Calculations on Bi/Mg(0001) (single adatom) with r2SCAN+rVV10 (remark: this method missed its lab check on barriers) yield a hopping barrier along the easiest diffusion direction of 0.088 eV.

Calculations on an adsorbed Na monomer on the p(2×2) buckled-dimer phase of clean Si(100) with DFT-PBEsol (remark: the same calculation in r2SCAN+rVV10 missed its lab check on barriers; probably depends on the cell's size) yield a hopping barrier along the easiest diffusion direction of 0.221 eV and an activation energy for adatom hopping in the second easiest direction of 0.358 eV.

Calculations on Bi/Au(100) (single adatom) with DFT-PBEsol (remark: the same calculation in r2SCAN+rVV10 missed its lab check on barriers) yield a hopping barrier along the easiest diffusion direction of 0.863 eV.

With r2SCAN+rVV10, we obtain for a single W adatom on the Cu(100) surface whose outermost layer is one-quarter Ag (remark: not checked against measurements; the search for paths was incomplete; the adatom is metastable, as it's lower once it enters or rearranges the surface; the added element's arrangement is assumed) a hopping barrier along the easiest diffusion direction of 0.624 eV and an activation energy for adatom exchange with a surface atom of 0.243 eV.

Calculations on a single W adatom on one layer of pseudomorphic Ru on Ta(110) with DFT-PBEsol (remark: not checked against measurements; the adatom is metastable, as it's lower once it enters or rearranges the surface; it may sink or react before it hops; the adatom is partly embedded, or the surface buckles under it; the clean slab's structure differs between functionals; the added element's arrangement is assumed) yield a hopping barrier along the easiest diffusion direction of 0.520 eV.

With DFT-PBEsol, we obtain for Ti/W(211) (single adatom) (remark: the same calculation in r2SCAN+rVV10 missed its lab check on barriers) a hopping barrier along the easiest diffusion direction of 0.545 eV, an activation energy for adatom hopping in the second easiest direction of 2.558 eV and an activation energy for adatom exchange with a surface atom of 2.108 eV.

Calculations on a single Au adatom on unpassivated W-terminated WC(0001) with r2SCAN+rVV10 (remark: this method missed its lab check on barriers) yield a hopping barrier along the easiest diffusion direction of 0.312 eV.

Calculations on an isolated Pt adatom on monolayer WS₂ under 1.5% biaxial tensile strain with r2SCAN+rVV10 (remark: this method missed its lab check on barriers) yield a hopping barrier along the easiest diffusion direction of 0.643 eV.

Calculations on Pd/Re(0001) (single adatom) with DFT-PBEsol (remark: the same calculation in r2SCAN+rVV10 missed its lab check on barriers) yield a hopping barrier along the easiest diffusion direction of 0.381 eV.

Calculations on Au/Pd(100) (single adatom) with RPBE (remark: the same calculation in r2SCAN+rVV10 missed its lab check on barriers; the slab's magnetism may be an artefact) yield a hopping barrier along the easiest diffusion direction of 0.508 eV and an activation energy for adatom exchange with a surface atom of 0.863 eV.

Calculations on a single Na adatom on unpassivated Ti-terminated TiN(111) with RPBE (remark: the same calculation in r2SCAN+rVV10 missed its lab check on barriers; a barrier under about 0.01 eV isn't resolved; the search for paths was incomplete; a saddle lies slightly off the traced path; the program warned about an electronic state; the slab's magnetism may be an artefact) yield a hopping barrier along the easiest diffusion direction of 0.008 eV.

Calculations on H/Al(100) (single adatom) with RPBE (remark: the same calculation in r2SCAN+rVV10 missed its lab check on barriers) yield a hopping barrier along the easiest diffusion direction of 0.202 eV.

Calculations on Pd/Ir(100) (single adatom) with r2SCAN+rVV10 (remark: this method missed its lab check on barriers) yield a hopping barrier along the easiest diffusion direction of 0.876 eV and an activation energy for adatom exchange with a surface atom of 1.411 eV.

With DFT-PBEsol, we obtain for a single Na adatom on Ge(100)-(2×1), with one H on each dimer atom (remark: the same calculation in r2SCAN+rVV10 missed its lab check on barriers; it lies within the top layers, so is no ordinary adatom) a hopping barrier along the easiest diffusion direction of 0.045 eV and an activation energy for adatom hopping in the second easiest direction of 0.318 eV.

Calculations on an individual silver adatom on the surface of monolayer 1T-PtS₂ with r2SCAN+rVV10 (remark: this method missed its lab check on barriers; may depend on the cell and k-mesh) yield a hopping barrier along the easiest diffusion direction of 0.216 eV.

With r2SCAN+rVV10, we obtain for single-atom Si on monolayer h-BN (remark: this method missed its lab check on barriers) a hopping barrier along the easiest diffusion direction of 0.431 eV.

Calculations on an individual iron adatom on the surface of monolayer 1T-HfS₂ with HSE06//r2SCAN+rVV10 (remark: the same calculation in r2SCAN+rVV10 missed its lab check on barriers; the program warned about an electronic state; may depend on the cell and k-mesh; assumes that the spin changes freely along the path) yield a hopping barrier along the easiest diffusion direction of 0.779 eV.

With RPBE, we obtain for a single Zr adatom on Ni(100) (remark: the same calculation in r2SCAN+rVV10 missed its lab check on barriers; the adatom is metastable, as it's lower once it enters or rearranges the surface) a hopping barrier along the easiest diffusion direction of 0.562 eV and an activation energy for adatom exchange with a surface atom of 0.976 eV.

With rev-vdW-DF2, we obtain for an individual hydrogen adatom on the surface of monolayer 1T-HfSe₂ (remark: the same calculation in r2SCAN+rVV10 missed its lab check on barriers) a hopping barrier along the easiest diffusion direction of 0.204 eV.

Calculations on Hf/Nb(110) (single adatom) with DFT-PBEsol (remark: the same calculation in r2SCAN+rVV10 missed its lab check on barriers) yield a hopping barrier along the easiest diffusion direction of 0.263 eV.

With RPBE, we obtain for an individual titanium atom adsorbed on the (110) surface of molybdenum under an equibiaxial compressive strain of 1.5% (remark: not checked against measurements) a hopping barrier along the easiest diffusion direction of 0.325 eV.

With r2SCAN+rVV10, we obtain for an individual gold atom adsorbed on the (111) surface of silver under an equibiaxial compressive strain of 1.5% (remark: not checked against measurements) a hopping barrier along the easiest diffusion direction of 0.070 eV.

With DFT-PBEsol, we obtain for an isolated Ti adatom on the bare InAs(110) surface (remark: the same calculation in r2SCAN+rVV10 missed its lab check on barriers; the adatom is metastable, as it's lower once it enters or rearranges the surface; it may sink or react before it hops; it lies within the top layers, so is no ordinary adatom; functionals disagree on its spin) a hopping barrier along the easiest diffusion direction of 1.850 eV.

With DFT-PBEsol, we obtain for a single Ni adatom on a MoTe₂ monolayer (remark: the same calculation in r2SCAN+rVV10 missed its lab check on barriers; the adatom is metastable, as it's lower once it enters or rearranges the surface; it may sink or react before it hops) a hopping barrier along the easiest diffusion direction of 1.040 eV.

With rev-vdW-DF2, we obtain for an isolated S adatom on the bare GaN(101̄0) surface (remark: the same calculation in r2SCAN+rVV10 missed its lab check on barriers; assumes that the spin changes freely along the path) a hopping barrier along the easiest diffusion direction of 1.576 eV.

Calculations on Ru_1 on bare monoclinic HfO₂(1̄11) with HSE06//r2SCAN+rVV10 (remark: the same calculation in r2SCAN+rVV10 missed its lab check on barriers; the adatom is metastable, as it's lower once it enters or rearranges the surface; it may sink or react before it hops) yield a hopping barrier along the easiest diffusion direction of 1.023 eV and an activation energy for adatom hopping in the second easiest direction of 1.170 eV.

With DFT-PBEsol, we obtain for Sb/Rh(100) (single adatom) (remark: the same calculation in r2SCAN+rVV10 missed its lab check on barriers) a hopping barrier along the easiest diffusion direction of 1.062 eV and an activation energy for adatom exchange with a surface atom of 1.739 eV.

With RPBE, we obtain for Pt/Zn(0001) (single adatom) (remark: the same calculation in r2SCAN+rVV10 missed its lab check on barriers; the adatom is metastable, as it's lower once it enters or rearranges the surface) a hopping barrier along the easiest diffusion direction of 0.166 eV.